Simulation summary

| compound | space group | system | theory | electron effective mass m* [m0] |
|---|---|---|---|---|
| HfZnO3 | No. 161 | (11-20)-plane biaxial strain: +2% | PBE | 0.38 |
| Ge2SiN4 | Cc | -1% uniaxial strain along [010] | r2SCAN | 0.31 |
| Na2MgSiO4 | C2221 | - | r2SCAN | 0.46 |
| Bi2Ba2O5 | No. 14 | - | PBE | 0.67 |
| CaInAlO4 | R3m | - | PBEsol | 0.32 |
| germanium nitride | No. 220 | uniaxially strained by +2.4% along [110] | PBEsol | 0.20 |
| InSc4YN6 | No. 5 | - | PBE | 0.34 |
| yttrium oxide | No. 11 | (010)-plane biaxial strain: +1.5% | PBEsol | 1.00 |